First-principles data

According to r²SCAN, cubic Y₄Pd₁₂Si [Im-3m] has an unscreened plasma energy of the conduction electrons of 2.46 eV, a lowest plasmon frequency of 10.15 eV, a solar absorptance of an opaque sample of 45 %, a VLT (10 nm film) of 18 % and an avg. Im ε_inter for λ from 800 to 2500 nm of 31.

At the r²SCAN level, rhombohedral La₂RhZn₁₆ [R3m] shows an unscreened plasma energy of the conduction electrons of 3.09 eV, a lowest bare plasma energy over all polarisations of 3.00 eV, a lowest plasmon frequency of 12.65 eV, a plasmonic quality factor −ε_1/ε_2 at 633 nm of 0.27, a solar absorptance of an opaque sample of 33 % and a VLT (10 nm film) of 18 %.

At the r2SCAN+rVV10 level, rhombohedral AgAuBi₆ [R-3] shows an unscreened plasma energy of the conduction electrons of 5.37 eV, a lowest plasmon frequency of 12.99 eV, a plasmonic quality factor −ε_1/ε_2 at 633 nm of 0.75, a solar absorptance of an opaque sample of 22 %, a VLT (10 nm film) of 16 % and a hyperbolic bandwidth of 0.00 eV.

According to r²SCAN, tetragonal RuSn₄ [I4/mmm] has an unscreened plasma energy of the conduction electrons of 4.81 eV, a lowest bare plasma energy over all polarisations of 3.88 eV, a lowest plasmon frequency of 14.84 eV, a solar absorptance of an opaque sample of 44 %, a VLT (10 nm film) of 23 % and a hyperbolic bandwidth of 0.00 eV.

According to r²SCAN, orthorhombic PdRh₂Te₂ [Ibam] has an unscreened plasma energy of the conduction electrons of 3.03 eV, a lowest bare plasma energy over all polarisations of 2.66 eV, a lowest plasmon frequency of 18.65 eV, a plasmonic quality factor −ε_1/ε_2 at 633 nm of 0.07, a solar absorptance of an opaque sample of 41 % and a VLT (10 nm film) of 22 %.

According to r²SCAN, tetragonal Mg₂Ni₂Cu [P4/mbm] has an unscreened plasma energy of the conduction electrons of 4.40 eV, a lowest bare plasma energy over all polarisations of 2.94 eV, a lowest plasmon frequency of 9.38 eV, a plasmonic quality factor −ε_1/ε_2 at 633 nm of 0.04, a solar absorptance of an opaque sample of 41 % and a VLT (10 nm film) of 22 %.

At the r²SCAN level, hexagonal Re₇B₃ [P6₃mc] shows an unscreened plasma energy of the conduction electrons of 3.16 eV, a lowest bare plasma energy over all polarisations of 3.09 eV, a solar absorptance of an opaque sample of 38 %, a VLT (10 nm film) of 16 %, a hyperbolic bandwidth of 0.00 eV and an avg. Im ε_inter for λ from 800 to 2500 nm of 61.

According to r²SCAN, Zr5AlSb3 [P63/mcm] has an unscreened plasma energy of the conduction electrons of 2.34 eV, a lowest bare plasma energy over all polarisations of 2.22 eV, a lowest plasmon frequency of 17.47 eV, a plasmonic quality factor −ε_1/ε_2 at 633 nm of 0.03, a solar absorptance of an opaque sample of 44 % and a VLT (10 nm film) of 26 %.

According to r²SCAN, rhombohedral Ag₆Zn₂Ga₃ [R-3m] has an unscreened plasma energy of the conduction electrons of 7.77 eV, a lowest bare plasma energy over all polarisations of 7.41 eV, a lowest plasmon frequency of 9.94 eV, a plasmonic quality factor −ε_1/ε_2 at 633 nm of 2.1, a solar absorptance of an opaque sample of 14 % and a VLT (10 nm film) of 24 %.

According to r²SCAN, tetragonal ScZr₂Ga₉ [P4/mmm] has an unscreened plasma energy of the conduction electrons of 6.44 eV, a lowest plasmon frequency of 15.00 eV, a plasmonic quality factor −ε_1/ε_2 at 633 nm of 0.10, a solar absorptance of an opaque sample of 31 %, a VLT (10 nm film) of 17 % and a hyperbolic bandwidth of 0.00 eV.

At the r²SCAN level, tetragonal CaZn₂Al₆ [P4/mmm] shows an unscreened plasma energy of the conduction electrons of 7.02 eV, a lowest bare plasma energy over all polarisations of 4.40 eV, a lowest plasmon frequency of 14.20 eV, a plasmonic quality factor −ε_1/ε_2 at 633 nm of 0.66, a solar absorptance of an opaque sample of 23 % and a VLT (10 nm film) of 10 %.

According to r²SCAN, Zr4NiRu [I422] has an unscreened plasma energy of the conduction electrons of 2.92 eV, a lowest plasmon frequency of 16.56 eV, a plasmonic quality factor −ε_1/ε_2 at 633 nm of 0.01, a solar absorptance of an opaque sample of 38 %, a VLT (10 nm film) of 19 % and a hyperbolic bandwidth of 0.00 eV.